Simulation summary

HSE06-D3(BJ)//r2SCAN+rVV10 predicts that the reaction O-H* + Zn(iPr)2 → O-Zn(iPr)* + C3H8 (first ligand exchange) on OH-covered wurtzite ZnO(0001) with 5.6 bridging OH groups per nm² (1.08 nm² surface cell) (remark: not checked against measurements; the polar slab has an unscreened field) has an energy of adsorption before reaction, with negative values for bound states of -1.39 eV, an overall reaction energy, from separated reactants to separated products of -1.71 eV, an energy of reaction from isolated reactants to adsorbed products, before any product desorbs of -2.17 eV and a desorption energy of the gaseous product of 0.46 eV.

PBEsol on rescaled r2SCAN geometries gives a freestanding (100) thin film (t = 0.45 nm) of HfN (hafnium nitride) in Fm3̄m (2-atomic-layer film with current flowing along [011] at 300 K) (remark: not checked against measurements) a ballistic conductance divided by width (Gb/W) of 7.87 G₀/nm, a ballistic conductance per unit cross-sectional area of 1.36 ×10¹⁵ S/m², a ballistic G/A as a fraction of the bulk value of 1.16 and a relative conductivity σ/σ_bulk (constant-τ approximation, same τ for both) of 0.857.

LAK on r2SCAN geometries predicts that an In atom (neighbours O at 2.05, 2.08, 2.09, 2.13 and 2.61 Å; nearest metal Ga at 3.18 Å; 2.47 Å from the defect) at an O vacancy (charge +2; the missing O was bonded to 2 In, 1 Ga and 1 Zn; nearest metals In at 2.5 Å, Zn at 2.5 Å, In at 2.6 Å, Ga at 3.1 Å and Ga at 3.1 Å) in amorphous indium gallium zinc oxide with an atomic ratio of In:Ga:Zn = 3:2:1 (remark: such values missed their lab check, which had only other elements; a learned potential made the glass) has a quadrupole coupling constant C_Q of ¹¹⁵In of -248 MHz and an asymmetry parameter of the nuclear quadrupole interaction of 0.45.

RPBE on rescaled r2SCAN geometries gives cleavage along a (0001) plane doped with Au at Ru sites in Ru in P6₃/mmc (3.95 Au atoms/nm² (1 per 4 primitive surface cells), charge-neutral supercell, cleaved between atomic layers 2.13 Å apart) (remark: not checked against measurements) an ideal work of separation to form two relaxed surfaces of 3.83 J/m^2.

r2SCAN+rVV10 gives O₂ adsorbed at the a-Si₃N₄ surface with 4.3 nm⁻² F and 4.3 nm⁻² NH (coverage 0.86 × 10¹⁴ cm⁻², molecular state) (remark: one small patch, and a learned potential made the glass; the surface is metastable, as it has a lower form; at best metastable, as a reacted form is lower in r2SCAN+rVV10) a shortest adsorbate-surface O(ads)···H(surf) contact (non-bonded) of 2.39 angstrom and a largest change in d(O–O) from the free to the adsorbed molecule of 0.001 angstrom.

HISS gives an O–Al defect pair (Oᵢ–Al_Si) in diamond cubic Si (total spin moment of 1 μB in the 0 charge state and 0 μB in the -1 charge state) (remark: one charge is never the lowest (negative U); such values missed their lab check) a 1D effective phonon energy ħΩ, charge 0, 0/-1 CCD of 25 meV, a Franck–Condon shift dFC in charge state -1, from the geometry of charge state 0 of 0.36 eV, a SHR in charge state -1, from the geometry of charge state 0 of 11, a 1D effective phonon energy ħΩ, charge -1, 0/-1 CCD of 32 meV and an emission FWHM at 0 K for electron capture in charge state 0 of 0.24 eV.

GGA-PBEsol predicts that Ti diffusion along the coincidence interface of Rh(111) with Ta-terminated WC-type TaN(0001) (16:13 heterointerface supercell, azimuthal angle 13.9°, misfit strain of 1.5% and 1.5% accommodated in TaN) (remark: the same calculation in r2SCAN missed its lab check; an idealized interface) has an Em of the Ti–vacancy complex on Rh sites, ∥ [1̄01] of 1.85 eV and an Em of the Ti–vacancy complex on Rh sites, ∥ [12̄1] of 1.85 eV.

ωB97X-D3(BJ) predicts that the transition state for the gas-phase ligand-exchange reaction Si(CH₃)₂(OCH₃)₂ + Al(CH₃)₃ → Si(CH₃)₃(OCH₃) + Al(CH₃O)(CH₃)₂ (S = 0 pathway) has a distance between the Al and O atoms of the bond being made of 1.81 angstrom and a Mayer bond order of the developing aluminum–oxygen bond of 0.65.

PBE0-D3(BJ)/SMD//B3LYP-D4 predicts that aqueous In-P scission with HBr as the etching species (In(OH)₂(H₂O)-PH₂ cluster for InP) (3 more waters included explicitly, 1 mol dm⁻³ etchant with its components already associated, metal first takes up the new ligand) (remark: this method missed its lab check; the change with temperature is unreliable; the metal has fewer neighbors than in many solids, so may react far more easily than its film; the metal may hold too few waters; ωB97M-V's barriers on metals are below measured ones) has a per-bond log10 TST rate (rate in s⁻¹) for 1 M preassociated etchant at T = 80 °C of 1.3.

HISS gives vacant O site near the boundary between non-crystalline ZrO₂ and non-crystalline SiO₂ (site with 1 Si and 2 Zr neighbors in amorphous ZrO₂, 0.6 Å away from interface 2) (remark: one site in one model; a metastable level in HSE06; a nearby site is lower; a lower state of another sort isn't counted; includes a wider rearrangement of the stack; the same calculation in HSE06 missed its lab check) a defect level (+1/0) above EV of a-ZrO₂ of 3.19 eV.

r2SCAN meta-GGA predicts that La,V-codoped polar orthorhombic ZrO₂ (Pca2₁) with 9.38% La and 9.38% V on the cation sites (0 GPa, Zr₂₆La₃V₃O₆₄ quasirandom supercell, single configuration, single domain, 1-axis on the long axis, 3-axis on the polarization vector as defined from cubic fluorite) (remark: not checked against measurements; the polar phase is strongly distorted) has a piezoelectric stress coefficient e33 of -1.89 C/m2, a piezoelectric stress coefficient e31 of -3.53 C/m2, a piezoelectric stress coefficient e32 of -2.58 C/m2, a piezoelectric stress coefficient e15 of -0.36 C/m2 and a piezoelectric stress coefficient e24 of 0.99 C/m2.

r2SCAN ΔSCF on r2SCAN+rVV10 geometries predicts that a surface Si atom (bonded to O and 2 N, and to O of the adsorbate; 1.5 Å below the adsorbate-free surface's top heavy atom) beside reacted O2 (split into O (on N) and O (on Si)) on a-Si₂N₂O carrying 1.7 NH₂, 3.4 OH and 3.4 NH groups per square nanometre (surface concentration Γ = 0.85 nm⁻²) (remark: its lab check passed, but had no case like this; one small patch, and a learned potential made the glass; the surface is metastable, as it has a lower form; other products may be lower) has a Si 2p3/2 binding energy (referenced to the vacuum level of the adsorbate-free surface, calibrated to one measured line) of 106.38 eV, a XPS chemical shift of Si 2p3/2 from the substrate component of -0.28 eV, an initial-state component of the Si 2p3/2 binding energy shift with respect to the substrate line of -0.46 eV and a final-state term of ΔEB(Si 2p3/2) relative to the substrate peak of 0.18 eV.